First-principles data

compound & space group & system & method & remark & result \\
\hline
monoclinic HfO2 & P21/c & Si on Hf's site next to a vacancy of O, in its lowest form at each charge & DD-r2SCAN & not checked against measurements & lowest principal value of the elastic dipole (positive if it expands the crystal) (charge +2, Fermi level at the valence band top) -17.2 eV; middle principal value of the elastic dipole (positive if it expands the crystal) (charge +2, Fermi level at the valence band top) -6.8 eV; highest principal value of the elastic dipole (positive if it expands the crystal) (charge +2, Fermi level at the valence band top) 10.9 eV \\
3C-silicon carbide & F$\bar{4}$3m & W incorporated on the Si sublattice (WSi), ground-state configuration in each charge state & HSE06 & not checked against measurements & lowest principal value of the elastic dipole (positive if it expands the crystal) (charge +1, Fermi level at the valence band top) 8.2 eV; middle principal value of the elastic dipole (positive if it expands the crystal) (charge +1, Fermi level at the valence band top) 8.2 eV; highest principal value of the elastic dipole (positive if it expands the crystal) (charge +1, Fermi level at the valence band top) 11.8 eV \\
wurtzite gallium nitride & P6$_3$mc & Ga vacancy (VGa), ground-state configuration in each charge state & HSE06 & the spin is unsure; not checked against measurements & lowest principal value of the elastic dipole (positive if it expands the crystal) (charge +1, Fermi level at the valence band top) 7.6 eV; middle principal value of the elastic dipole (positive if it expands the crystal) (charge +1, Fermi level at the valence band top) 9.2 eV; highest principal value of the elastic dipole (positive if it expands the crystal) (charge +1, Fermi level at the valence band top) 9.2 eV \\
C & Fd-3m & B on C's site next to Mg on C's site, in its lowest form at each charge & DD-r2SCAN & - & lowest principal value of the elastic dipole (positive if it expands the crystal) (charge 0) 27.1 eV; middle principal value of the elastic dipole (positive if it expands the crystal) (charge 0) 30.0 eV; highest principal value of the elastic dipole (positive if it expands the crystal) (charge 0) 38.4 eV \\
ordered Hf$_{0.5}$Zr$_{0.5}$O$_2$ & Pc & C–Si defect pair (CO–SiHf), ordered alloy, lowest-energy configuration for each charge state & HSE06 & not checked against measurements & lowest principal value of the elastic dipole (positive if it expands the crystal) (charge -2, Fermi level at the valence band top) 5.1 eV; middle principal value of the elastic dipole (positive if it expands the crystal) (charge -2, Fermi level at the valence band top) 11.2 eV; highest principal value of the elastic dipole (positive if it expands the crystal) (charge -2, Fermi level at the valence band top) 20.8 eV \\
zinc blende boron nitride & - & As–vacancy defect pair (AsN–VN), in the most stable geometry along its diffusion pathway & HSE06 & not checked against measurements & lowest principal value of the elastic dipole (positive if it expands the crystal) (charge +1, Fermi level at the valence band top) 12.5 eV; middle principal value of the elastic dipole (positive if it expands the crystal) (charge +1, Fermi level at the valence band top) 36.1 eV; highest principal value of the elastic dipole (positive if it expands the crystal) (charge +1, Fermi level at the valence band top) 38.5 eV \\
β-silicon nitride & P6$_3$/m & interstitial Ir atom ($\mathrm{Ir_{i}}$), ground-state configuration in each charge state & DD-r2SCAN & the supercell may bias an open shell's anisotropy; not checked against measurements & lowest principal value of the elastic dipole (positive if it expands the crystal) (charge +1, Fermi level at the valence band top) 5.6 eV; middle principal value of the elastic dipole (positive if it expands the crystal) (charge +1, Fermi level at the valence band top) 5.6 eV; highest principal value of the elastic dipole (positive if it expands the crystal) (charge +1, Fermi level at the valence band top) 5.8 eV \\
2H-aluminum nitride & - & Zr–vacancy defect pair (ZrAl–VN), ground-state configuration in each charge state & DD-r2SCAN & not checked against measurements & lowest principal value of the elastic dipole (positive if it expands the crystal) (charge +1, Fermi level at the valence band top) 3.8 eV; middle principal value of the elastic dipole (positive if it expands the crystal) (charge +1, Fermi level at the valence band top) 7.0 eV; highest principal value of the elastic dipole (positive if it expands the crystal) (charge +1, Fermi level at the valence band top) 12.3 eV \\
θ-Al2O3 & C2/m & Mg on Al's site, in its lowest form at each charge & r²SCAN & not checked against measurements & lowest principal value of the elastic dipole (positive if it expands the crystal) (charge -1, Fermi level at the valence band top) 5.8 eV; middle principal value of the elastic dipole (positive if it expands the crystal) (charge -1, Fermi level at the valence band top) 6.1 eV; highest principal value of the elastic dipole (positive if it expands the crystal) (charge -1, Fermi level at the valence band top) 8.3 eV \\
zirconium silicate & I4$_1$/amd & Zr vacancy (VZr), ground-state configuration in each charge state & r²SCAN & a doubtful state; not checked against measurements & lowest principal value of the elastic dipole (positive if it expands the crystal) (charge -4, Fermi level at the valence band top) 16.1 eV; middle principal value of the elastic dipole (positive if it expands the crystal) (charge -4, Fermi level at the valence band top) 16.1 eV; highest principal value of the elastic dipole (positive if it expands the crystal) (charge -4, Fermi level at the valence band top) 26.6 eV \\
monoclinic ZrO2 & P21/c & W on Zr's site, in its lowest form at each charge & HSE06 & not checked against measurements & lowest principal value of the elastic dipole (positive if it expands the crystal) (charge +2, Fermi level at the valence band top) -12.3 eV; middle principal value of the elastic dipole (positive if it expands the crystal) (charge +2, Fermi level at the valence band top) -5.6 eV; highest principal value of the elastic dipole (positive if it expands the crystal) (charge +2, Fermi level at the valence band top) -0.1 eV \\
β-gallium(III) oxide & - & Na incorporated on the Ga sublattice (NaGa), ground-state configuration in each charge state & HSE06 & the supercell may bias an open shell's anisotropy; not checked against measurements & lowest principal value of the elastic dipole (positive if it expands the crystal) (charge -1, Fermi level at the valence band top) 8.3 eV; middle principal value of the elastic dipole (positive if it expands the crystal) (charge -1, Fermi level at the valence band top) 11.5 eV; highest principal value of the elastic dipole (positive if it expands the crystal) (charge -1, Fermi level at the valence band top) 12.5 eV \\